Calculated properties

harmonic transition-state theory on rev-vdW-DF2 gives the ring-opening step cyclo[C(CH₂CH₃)(O)CHCCHCHCH]* -> CH₃CH₂C(O)CHCCHCHCH* on the Ru(0001) surface (remark: this method missed its lab check on barriers) a base-10 logarithm of the forward reaction rate constant in s⁻¹ at 200 °C of 5.2, a base-10 logarithm of the forward reaction rate constant in s⁻¹ at 300 °C of 6.6, a base-10 logarithm of the forward reaction rate constant in s⁻¹ at 400 °C of 7.6 and a decadic logarithm of the backward rate coefficient in s⁻¹ at 300 °C of -0.7.

harmonic transition-state theory on r2SCAN+rVV10//rev-vdW-DF2 predicts that loss of one H atom from adsorbed CH₂CHCHCH to the surface, forming CHCHCHCH* and H*, on Al-terminated CuAl₂(001) (θ phase) (remark: the same calculation in rev-vdW-DF2 missed its lab check on barriers) has a base-10 logarithm of the forward reaction rate constant in s⁻¹ at 200 °C of 0.1, a base-10 logarithm of the forward reaction rate constant in s⁻¹ at 300 °C of 2.4, a base-10 logarithm of the forward reaction rate constant in s⁻¹ at 400 °C of 4.1 and a common logarithm of the rate constant of the back reaction in s⁻¹ per site, at 300 °C and unit coverages of 7.9.

harmonic transition-state theory on optB88-vdW//rev-vdW-DF2 gives the loss of one H atom from adsorbed MoO(OH)Cl₂ to the Mo(321) surface, leaving MoO₂Cl₂* and H* (remark: the same calculation in rev-vdW-DF2 missed its lab check on barriers) a base-10 logarithm of the forward reaction rate constant in s⁻¹ at 200 °C of 5.6, a base-10 logarithm of the forward reaction rate constant in s⁻¹ at 300 °C of 6.9, a base-10 logarithm of the forward reaction rate constant in s⁻¹ at 400 °C of 7.8 and a common logarithm of the rate constant of the back reaction in s⁻¹ per site, at 300 °C and unit coverages of -1.3.

harmonic transition-state theory on RPBE//rev-vdW-DF2 predicts that the reaction Co(iPr-dad)2* → Co(iPr-dad)* + iPr-dad* on Si-terminated CoSi2(111) precovered with 4.0 I per nm² (1.49 nm² cell, iPr-dad: 1,4-diisopropyl-1,4-diazabutadiene) (remark: the path may rise further; only an estimate, as no saddle converged; may be too fast, as any rise to the separated fragments isn't counted; the reactant is unbound in this method, so this means little) has a base-10 logarithm of the forward reaction rate constant in s⁻¹ at 200 °C of -15.6, a base-10 logarithm of the forward reaction rate constant in s⁻¹ at 300 °C of -10.6 and a base-10 logarithm of the forward reaction rate constant in s⁻¹ at 400 °C of -7.2.

harmonic transition-state theory on RPBE//rev-vdW-DF2 gives *CH₃C(O)CHCHCHCH + *O → *CH₂C(O)CHCHCHCH + *OH on Ir(211) (remark: the barrier may be too low, as DFT didn't follow the whole path) a lg(kf/s⁻¹) at 200 °C, site-normalised, unit coverages of -1.2, a lg(kf/s⁻¹) at 300 °C, site-normalised, unit coverages of 1.2, a lg(kf/s⁻¹) at 400 °C, site-normalised, unit coverages of 2.8 and a common logarithm of the rate constant of the back reaction in s⁻¹ per site, at 300 °C and unit coverages of 0.5.

harmonic transition-state theory on r2SCAN+rVV10//rev-vdW-DF2 gives the fragmentation of surface-bound CNH₂ into surface-bound NH₂ and a carbon adatom on the silicon-terminated (011) face of MnP-type RhSi (axes chosen so that b < a < c) (remark: the same calculation in rev-vdW-DF2 missed its lab check on barriers) a base-10 logarithm of the forward reaction rate constant in s⁻¹ at 200 °C of -1.7, a base-10 logarithm of the forward reaction rate constant in s⁻¹ at 300 °C of 0.9, a base-10 logarithm of the forward reaction rate constant in s⁻¹ at 400 °C of 2.7 and a common logarithm of the rate constant of the back reaction in s⁻¹ per site, at 300 °C and unit coverages of -0.9.

harmonic transition-state theory on RPBE//rev-vdW-DF2 predicts that HCl* → Cl* + H* on Al-terminated Al₃Ta(110) has a base-10 logarithm of the forward reaction rate constant in s⁻¹ at 200 °C of 10.4, a base-10 logarithm of the forward reaction rate constant in s⁻¹ at 300 °C of 10.7, a base-10 logarithm of the forward reaction rate constant in s⁻¹ at 400 °C of 10.9 and a common logarithm of the reaction probability per molecule striking the surface from the gas at 300 °C of -2.9.

harmonic transition-state theory on RPBE//rev-vdW-DF2 gives the reaction SiH2Cl2* → SiH2Cl* + Cl* on Si/Ti-terminated Ti5Si3(0001) (remark: its magnetic state may differ from rev-vdW-DF2's; the program warned about an electronic state; the barrier may be too low, as DFT didn't follow the whole path; it probably has a faster way to split) a base-10 logarithm of the forward reaction rate constant in s⁻¹ at 200 °C of 12.3, a base-10 logarithm of the forward reaction rate constant in s⁻¹ at 300 °C of 12.4, a base-10 logarithm of the forward reaction rate constant in s⁻¹ at 400 °C of 12.5, a common logarithm of the rate constant of the back reaction in s⁻¹ per site, at 300 °C and unit coverages of 0.5 and a common logarithm of the reaction probability per molecule striking the surface from the gas at 300 °C of 0.0.

harmonic transition-state theory on optB88-vdW//rev-vdW-DF2 gives the reaction CH3NC(CH3)NCH2* → CH3NC(CH3)NCH* + H* on Rh(111) (remark: the same calculation in rev-vdW-DF2 missed its lab check on barriers) a base-10 logarithm of the forward reaction rate constant in s⁻¹ at 200 °C of 6.4, a base-10 logarithm of the forward reaction rate constant in s⁻¹ at 300 °C of 7.6, a base-10 logarithm of the forward reaction rate constant in s⁻¹ at 400 °C of 8.4, a common logarithm of the rate constant of the back reaction in s⁻¹ per site, at 300 °C and unit coverages of 7.1 and a common logarithm of the reaction probability per molecule striking the surface from the gas at 300 °C of 0.0.

harmonic transition-state theory on rev-vdW-DF2 predicts that *SiH₂Br₂ → *SiH₂Br + *Br on t-MoSi₂(112) (tetragonal phase, Si-terminated) (remark: this method missed its lab check on barriers) has a base-10 logarithm of the forward reaction rate constant in s⁻¹ at 200 °C of 9.9, a base-10 logarithm of the forward reaction rate constant in s⁻¹ at 300 °C of 10.3, a base-10 logarithm of the forward reaction rate constant in s⁻¹ at 400 °C of 10.6, a common logarithm of the rate constant of the back reaction in s⁻¹ per site, at 300 °C and unit coverages of -1.0 and a common logarithm of the reaction probability per molecule striking the surface from the gas at 300 °C of -2.3.

harmonic transition-state theory on RPBE//rev-vdW-DF2 gives the loss of one O atom from adsorbed WO₂ to the W(110) surface, leaving WO* and O* a base-10 logarithm of the forward reaction rate constant in s⁻¹ at 200 °C of 0.7, a base-10 logarithm of the forward reaction rate constant in s⁻¹ at 300 °C of 2.9, a base-10 logarithm of the forward reaction rate constant in s⁻¹ at 400 °C of 4.4, a common logarithm of the rate constant of the back reaction in s⁻¹ per site, at 300 °C and unit coverages of 5.5 and a common logarithm of the reaction probability per molecule striking the surface from the gas at 300 °C of 0.0.

harmonic transition-state theory on rev-vdW-DF2 predicts that the reaction Ru(Cp)* → Ru(cyclo[CCHCHCHCH])* + H* on Al-terminated RuAl(100) (remark: this method missed its lab check on barriers) has a base-10 logarithm of the forward reaction rate constant in s⁻¹ at 200 °C of -9.8, a base-10 logarithm of the forward reaction rate constant in s⁻¹ at 300 °C of -5.9, a base-10 logarithm of the forward reaction rate constant in s⁻¹ at 400 °C of -3.2 and a common logarithm of the rate constant of the back reaction in s⁻¹ per site, at 300 °C and unit coverages of 2.6.